DFT results

Task: estimate the r2SCAN0 result for C7H4BrNO in P21 (at 1 GPa).
Answer: theoretical band gap 4.31 eV

Task: estimate the MACE-MPA-0 (machine-learned potential) result for Mg2SnSiN4 in I-4, no. 82 (under uniaxial strain of +1% in the [001] direction).
Answer: strain energy E_s 0.423 meV atom⁻¹ and σ_uniaxial (tensile > 0) 1.072 GPa